Computed values

Formula  System  Method  Remark  Result
the aqueous equilibrium [Pd(C2H4NO2)(H2O)2]⁺ ⇌ [Pd(C2H4NO2)(OH)(H2O)] + H⁺  ligand, in any protonation state: glycinate  LC-ωPBE-D3(BJ)/SMD//B3LYP-D4 with no outer waters and a literature proton hydration energy  the same calculation in ωB97M-V/SMD missed its lab check; the method's mean absolute error on like measurements is 4.1 log units; a structure keeps a stray imaginary mode  −log₁₀ Ka (T = 25 °C) 6.3
aqueous-phase conversion of [Ru(NO3)2(H2O)4]⁺ to [Ru(NO3)2(OH)(H2O)3] with release of H⁺  ligand, in any protonation state: nitrate  LC-ωPBE-D3(BJ)/SMD//B3LYP-D4 with no outer waters and a literature proton hydration energy  the same calculation in ωB97M-V/SMD missed its lab check; the method's mean absolute error on like measurements is 4.1 log units  −log₁₀ Ka (T = 25 °C) -0.4
the aqueous equilibrium [Sn(C5H7O2)(H2O)2]⁺ ⇌ [Sn(C5H7O2)(OH)(H2O)] + H⁺  ligand, in any protonation state: acetylacetonate  LC-ωPBE-D3(BJ)/SMD//B3LYP-D4 with no outer waters and a literature proton hydration energy  the same calculation in ωB97M-V/SMD missed its lab check; the method's mean absolute error on like measurements is 4.1 log units  −log₁₀ Ka (T = 25 °C) 6.2
aqueous-phase conversion of [Ru(C2H4NO2)(H2O)4]⁺ to [Ru(C2H4NO2)(OH)(H2O)3] with release of H⁺  ligand, in any protonation state: glycinate  PBE0-D3(BJ)/SMD//B3LYP-D4 with 12 explicit outer waters  the same calculation in ωB97M-V/SMD missed its lab check; the method's mean absolute error on like measurements is 2.2 log units  −log₁₀ Ka (T = 25 °C) 7.6
the aqueous equilibrium [Zr(C2H3O2)(OH)(H2O)5]²⁺ + H2O ⇌ [Zr(C2H3O2)(OH)2(H2O)5]⁺ + H⁺  ligand, in any protonation state: acetate  ωB97M-V/SMD//B3LYP-D4 with 12 explicit outer waters  this method missed its lab check; the method's mean absolute error on like measurements is 1.6 log units  −log₁₀ Ka (T = 25 °C) 3.8; standard reaction free energy ΔG° at 25 °C 21.5 kJ/mol
[ScF3(H2O)3] = [ScF3(OH)(H2O)2]⁻ + H⁺ in aqueous solution  -  r²SCAN-D4/SMD//B3LYP-D4 with no outer waters and a literature proton hydration energy  the same calculation in ωB97M-V/SMD missed its lab check; the method's mean absolute error on like measurements is 4.0 log units  −log₁₀ Ka (T = 25 °C) 10.3
formation of [Co(C3H4N2)2(OH)(H2O)2]⁺(aq) from [Co(C3H4N2)2(H2O)4]²⁺(aq) with release of H⁺ and H2O into solution  ligand, in any protonation state: imidazole  ωB97M-V/C-PCM//B3LYP-D4 with no outer waters and a literature proton hydration energy  the same calculation in ωB97M-V/SMD missed its lab check  −log₁₀ Ka (T = 25 °C) 9.5
the aqueous equilibrium [Zr(C2H4NO2)2(OH)2(H2O)] ⇌ [Zr(C2H4NO2)2(OH)3]⁻ + H⁺  ligand, in any protonation state: glycinate  ωB97M-V/SMD//B3LYP-D4 with no outer waters and a literature proton hydration energy  this method missed its lab check; the method's mean absolute error on like measurements is 4.1 log units  −log₁₀ Ka (T = 25 °C) 4.6; standard reaction free energy ΔG° at 25 °C 26.5 kJ/mol
acid dissociation [Sr(C6H5O2)(H2O)7]⁺(aq) ⇌ [Sr(C6H4O2)(H2O)6](aq) + H2O + H⁺(aq)  ligand, in any protonation state: catecholate  ωB97M-V/SMD//B3LYP-D4 with no outer waters and a literature proton hydration energy  this method missed its lab check; the method's mean absolute error on like measurements is 4.1 log units  −log₁₀ Ka (T = 25 °C) 10.5; standard reaction free energy ΔG° at 25 °C 59.9 kJ/mol
aqueous protolytic equilibrium [Bi(C2H5NO2)(OH)(H2O)3]²⁺ ⇄ [Bi(C2H4NO2)(OH)(H2O)3]⁺ + H⁺  ligand, in any protonation state: glycinate  DLPNO-CCSD(T)/CBS//B3LYP-D4 plus ωB97M-V/SMD solvation with no outer waters and a literature proton hydration energy  the same calculation in ωB97M-V/SMD missed its lab check; the method's mean absolute error on like measurements is 4.4 log units  −log₁₀ Ka (T = 25 °C) 0.3
aqueous protolytic equilibrium [Pd(C2H8N2)(H2O)2]²⁺ ⇄ [Pd(C2H8N2)(OH)(H2O)]⁺ + H⁺  ligand, in any protonation state: ethylenediamine  PBE0-D3(BJ)/SMD//B3LYP-D4 with no outer waters and a literature proton hydration energy  the same calculation in ωB97M-V/SMD missed its lab check; the method's mean absolute error on like measurements is 4.1 log units  −log₁₀ Ka (T = 25 °C) 5.3
acid dissociation equilibrium [Ce(H3SiO4)(H2O)7]³⁺ ⇌ [Ce(H3SiO4)(OH)(H2O)6]²⁺ + H⁺ in water  ligand, in any protonation state: silicate  r²SCAN-D4/SMD//B3LYP-D4 with 12 explicit outer waters  the same calculation in ωB97M-V/SMD missed its lab check; the method's mean absolute error on like measurements is 2.6 log units  −log₁₀ Ka (T = 25 °C) -1.8
aqueous protolytic equilibrium [Ce(C2HO4)(H2O)7]²⁺ ⇄ [Ce(C2O4)(H2O)7]⁺ + H⁺  ligand, in any protonation state: oxalate  ωB97M-V/SMD//B3LYP-D4 with no outer waters and a literature proton hydration energy  this method missed its lab check; the method's mean absolute error on like measurements is 4.1 log units  −log₁₀ Ka (T = 25 °C) -2.1; standard reaction free energy ΔG° at 25 °C -12.2 kJ/mol
aqueous equilibrium [Cd(C6H5O7)(H2O)5]⁻ ⇌ [Cd(C6H5O7)(OH)(H2O)]²⁻ + 3 H2O + H⁺  ligand, in any protonation state: citrate  r²SCAN-D4/SMD//B3LYP-D4 with no outer waters and a literature proton hydration energy  the same calculation in ωB97M-V/SMD missed its lab check; the method's mean absolute error on like measurements is 4.0 log units  −log₁₀ Ka (T = 25 °C) 11.9
[Hf(C2H3O2)2(OH)2(H2O)2] = [Hf(C2H3O2)2(OH)3(H2O)]⁻ + H⁺ in aqueous solution  ligand, in any protonation state: acetate  LC-ωPBE-D3(BJ)/SMD//B3LYP-D4 with no outer waters and a literature proton hydration energy  the same calculation in ωB97M-V/SMD missed its lab check; the method's mean absolute error on like measurements is 4.1 log units  −log₁₀ Ka (T = 25 °C) 7.7
aqueous-phase conversion of [Au(C3H4N2)(H2O)]⁺ to [Au(C3H4N2)(OH)] with release of H⁺  ligand, in any protonation state: imidazole  LC-ωPBE-D3(BJ)/SMD//B3LYP-D4 with no outer waters and a literature proton hydration energy  the same calculation in ωB97M-V/SMD missed its lab check; the method's mean absolute error on like measurements is 4.1 log units  −log₁₀ Ka (T = 25 °C) 5.3
[B(C2O4)(OH)(H2O)] = [B(C2O4)(OH)2]⁻ + H⁺ in aqueous solution  ligand, in any protonation state: oxalate  ωB97M-V/SMD//B3LYP-D4 with no outer waters and a literature proton hydration energy  this method missed its lab check; the method's mean absolute error on like measurements is 4.1 log units  −log₁₀ Ka (T = 25 °C) -7.6; standard reaction free energy ΔG° at 25 °C -43.3 kJ/mol
acid dissociation equilibrium [Au(C6H5N3)(H2O)3]³⁺ ⇌ [Au(C6H5N3)(OH)(H2O)2]²⁺ + H⁺ in water  ligand, in any protonation state: benzotriazole  PBE0-D3(BJ)/SMD//B3LYP-D4 with 12 explicit outer waters  the same calculation in ωB97M-V/SMD missed its lab check; the method's mean absolute error on like measurements is 2.2 log units  −log₁₀ Ka (T = 25 °C) -4.4
the aqueous equilibrium [Ru(CH2N5)(H2O)5]⁺ ⇌ [Ru(CH2N5)(OH)(H2O)4] + H⁺  ligand, in any protonation state: 5-aminotetrazolate  ωB97M-V/SMD//B3LYP-D4 with no outer waters and a literature proton hydration energy  this method missed its lab check; the method's mean absolute error on like measurements is 4.1 log units  −log₁₀ Ka (T = 25 °C) 10.3; standard reaction free energy ΔG° at 25 °C 58.8 kJ/mol
the aqueous equilibrium [Pt(C3H4N2)(H2O)3]²⁺ ⇌ [Pt(C3H4N2)(OH)(H2O)2]⁺ + H⁺  ligand, in any protonation state: pyrazole  DLPNO-CCSD(T)/CBS//B3LYP-D4 plus ωB97M-V/SMD solvation with no outer waters and a literature proton hydration energy  the same calculation in ωB97M-V/SMD missed its lab check; the method's mean absolute error on like measurements is 4.4 log units  −log₁₀ Ka (T = 25 °C) -2.1
[Au(CH2N5)(H2O)] = [Au(CH2N5)(OH)]⁻ + H⁺ in aqueous solution  ligand, in any protonation state: 5-aminotetrazolate  LC-ωPBE-D3(BJ)/SMD//B3LYP-D4 with no outer waters and a literature proton hydration energy  the same calculation in ωB97M-V/SMD missed its lab check; the method's mean absolute error on like measurements is 4.1 log units  −log₁₀ Ka (T = 25 °C) 6.5
aqueous-phase conversion of [Ca(HSO4)(H2O)7]⁺ to [Ca(SO4)(H2O)7] with release of H⁺  ligand, in any protonation state: sulfate  r²SCAN-D4/SMD//B3LYP-D4 with 12 explicit outer waters  the same calculation in ωB97M-V/SMD missed its lab check; the method's mean absolute error on like measurements is 2.6 log units  −log₁₀ Ka (T = 25 °C) -0.5
[Zr(C2H3O2)2(OH)2(H2O)] = [Zr(C2H3O2)2(OH)3]⁻ + H⁺ in aqueous solution  ligand, in any protonation state: acetate  ωB97M-V/SMD//B3LYP-D4 with 12 explicit outer waters  this method missed its lab check; the method's mean absolute error on like measurements is 1.6 log units  −log₁₀ Ka (T = 25 °C) 4.7; standard reaction free energy ΔG° at 25 °C 26.7 kJ/mol
[TaF2(OH)3(H2O)] = [TaOF2(OH)2(H2O)]⁻ + H⁺ in aqueous solution  -  PBE0-D3(BJ)/SMD//B3LYP-D4 with 12 explicit outer waters  the same calculation in ωB97M-V/SMD missed its lab check; the method's mean absolute error on like measurements is 2.2 log units  −log₁₀ Ka (T = 25 °C) 1.8